Within r²SCAN, Ni2Ir2Pt in I4/mmm is found to have a largest local moment of 0.75 μ_B, a J_s of 0.00 T, a magnitude of the spin polarisation P at the Fermi energy of 0.00 % and a lowest energy among non-FM spin configurations, referenced to FM of -13.3 meV per magnetic atom. Within r²SCAN, MoTl3F6 in C2/m, monoclinic (remark: the magnetic order is undecided) is found to have a largest local moment of 1.70 μ_B, a J_s of 0.18 T and a lowest energy among non-FM spin configurations, referenced to FM of 0.0 meV per magnetic atom. Within r2SCAN+U, TiMnPb2O6 in I4mm, tetragonal is found to have a largest local moment of 2.50 μ_B, a J_s of 0.00 T and a lowest energy among non-FM spin configurations, referenced to FM of -13 meV per magnetic atom. Within r2SCAN+rVV10, CoZn7Te8 in P-4m2, tetragonal is found to have a largest local moment of 2.25 μ_B, a J_s of 0.00 T and a lowest energy among non-FM spin configurations, referenced to FM of -137 meV per magnetic atom. Al2Mn3Si4 in I4/mmm, tetragonal was studied in r2SCAN+rVV10 (remark: the magnetic order is undecided), where its largest local moment equals 1.13 μ_B, its J_s equals 0.11 T, its magnitude of the spin polarisation P at the Fermi energy equals 90 % and its lowest energy among non-FM spin configurations, referenced to FM equals -1 meV per magnetic atom. Within r2SCAN+U, TiMnBiO5 in Pbam, orthorhombic is found to have a largest local moment of 3.32 μ_B, a J_s of 0.00 T and a lowest energy among non-FM spin configurations, referenced to FM of -19 meV per magnetic atom. Within r²SCAN, Mo2V3TiSi2 in C2, monoclinic is found to have a largest local moment of 0.17 μ_B, a J_s of 0.05 T and a magnitude of the spin polarisation P at the Fermi energy of 15 %. Within HSE, Mo3Ga4Mn2BeZnO16 in P3m1, trigonal (remark: the magnetic order is undecided) is found to have a largest local moment of 4.16 μ_B and a J_s of 0.00 T. Within r²SCAN, Ni4Se2O6ClF3 in Pc, monoclinic is found to have a largest local moment of 1.68 μ_B, a J_s of 0.00 T and a lowest energy among non-FM spin configurations, referenced to FM of -18 meV per magnetic atom. Gd2SbO2 in Cmce, orthorhombic was studied in r²SCAN, where its largest local moment equals 6.84 μ_B, its J_s equals 0.00 T and its lowest energy among non-FM spin configurations, referenced to FM equals -7 meV per magnetic atom. MnCrVO6 in P-421m was studied in r2SCAN+U, where its largest local moment equals 2.49 μ_B, its J_s equals 0.00 T and its lowest energy among non-FM spin configurations, referenced to FM equals -9 meV per magnetic atom. Within r²SCAN, LuGdO3 in R-3, rhombohedral is found to have a largest local moment of 6.84 μ_B, a J_s of 0.00 T and a lowest energy among non-FM spin configurations, referenced to FM of -2.6 meV per magnetic atom. Within r2SCAN+U+rVV10, MnCl2 in Fd-3m, cubic (remark: the magnetic order is undecided) is found to have a largest local moment of 4.50 μ_B, a J_s of 0.84 T and a lowest energy among non-FM spin configurations, referenced to FM of 0.0 meV per magnetic atom. Within r²SCAN, TlSr2 in P-62m, hexagonal is found to have a largest local moment of 0.28 μ_B, a J_s of 0.07 T, a magnitude of the spin polarisation P at the Fermi energy of 33 % and a lowest energy among non-FM spin configurations, referenced to FM of 16 meV per magnetic atom. Cr19NdO48 in R3, rhombohedral was studied in r2SCAN+U (remark: 4f moments left out; the magnetic order is undecided), where its largest local moment equals 2.28 μ_B, its J_s equals 0.03 T and its lowest energy among non-FM spin configurations, referenced to FM equals -7 meV per magnetic atom. Pt3Ni3Co2Fe in Imm2, orthorhombic was studied in r²SCAN, where its largest local moment equals 3.25 μ_B, its J_s equals 1.06 T, its magnitude of the spin polarisation P at the Fermi energy equals 55 % and its lowest energy among non-FM spin configurations, referenced to FM equals 83 meV per magnetic atom.